Calculated properties

InGaSe$_2$ [P6$_3$mc], P at the Se position (next to 3 Ga), biaxial ε$_∥$ = -1.5% on (0001), 6.25% P
functional: HSE06+D3(BJ)
remark: doubtful
net spin moment of the cell: 0.500 μB
largest spin moment on one atom: 0.116 μB

PbMoO$_4$ [C2/c], neutral vacancy on the O sublattice, cell size N$_{atoms}$ = 24
functional: DFT-PBE
net spin moment of the cell: 2 μB
largest spin moment on one atom: 1.352 μB

(010)-oriented AlAsN$_2$O surface [Cc], 5.8 Å thick
functional: HSE06@PBE
electron affinity: 3.9 eV

AlInGa4P3As3 [No. 1]
functional: GFN1-xTB (tight binding)
volume: 23 Å³ per atom

GaBN2 [R3m], (11-20) surface, 5.8 Å film
functional: PET-OMat-S (machine-learned potential)
surface energy: 0.1 J/m²

Al2PAs [R3m], S substituting for P, 1 in 7
functional: MS2
calculated widest gap near the Fermi level: 1.685 eV
calculated gap between filled and empty levels: 0.000 eV

PdNiBi$_2$ [P$\bar{3}$m1]
functional: PET-OMat-S (machine-learned potential)
bulk modulus: 88 GPa

ε-InSe [P-6m2], Bi substituting for Se (site 2 of 2), 1 in 16
functional: PBE+D3(BJ)
lattice constant a: 4.051 Å
lattice constant c: 16.61 Å
mean distance from the doped site to its 3 nearest neighbours: 2.868 Å
change in volume per atom: 1.670 %

La$_3$YTa$_2$Nb$_2$O$_{16}$ [C2]
functional: DFT-r2SCAN
mean distance from La to its 8 nearest neighbours: 2.492 Å
mean distance from Y to its 8 nearest neighbours: 2.406 Å

C, N at a substitutional site in a sheet, doped with 12.5% nitrogen
functional: DFT-PBEsol
remark: doubtful
work function: 3.4 eV

SnSi2Ge3 [Cm]
functional: MACE-MPA-0 (machine-learned potential)
formation energy: 0.1 eV per atom

TiVAl$_2$O$_6$ [R$\bar{3}$]
functional: DFT-PBEsol
largest spin moment on one atom: 2.148 μB

InAl3As4 [R3m], neutral In vacancy, 32-atom cell
functional: DFT-PBE
remark: doubtful: the moment doesn't fit the electron count, so bands are partly filled on this k-mesh
net spin moment of the cell: 0.630 μB
largest spin moment on one atom: 0.209 μB

(11$\bar{2}$0)-oriented HfTaNb$_2$N$_4$ surface [P3m1], 6.0 Å thick
functional: DFT-r2SCAN
remark: doubtful: it includes the strain energy of another functional's geometry
surface energy: 2.6 J/m²

(100)-oriented TiNiGe$_2$ surface [Pmn2$_1$], 7.7 Å thick
functional: DFT-r2SCAN
work function: 4.4 eV

SnSi$_3$Ge$_4$ [Cm], B at the Si position (site 2 of 3), doped with 16.7% boron
functional: DFT-r2SCAN
calculated gap between filled and empty levels: 0.000 eV